{"formula": "SnGe3Te4", "sg": "R3m, #160", "xc": "HSE06", "mixing energy relative to GeTe and SnTe in the R3m structure [meV atom⁻¹]": 17.96}